Calculated properties

Compound; Theory; Remark; Result
the gas-phase reaction MoCl6 → MoCl5 + Cl; r²SCAN-D4//PBE0-D3(BJ); -; bond dissociation enthalpy at 298 K 167.5 kJ/mol
gas-phase reaction SiMe2(NMe2)2 → SiMe2(NMe2) + NMe2; PBE0-D3(BJ); not checked against measurements; "bond dissociation enthalpy at 298 K 377.9 kJ/mol; reaction entropy at 298 K and 1 bar 201 J/(mol K)"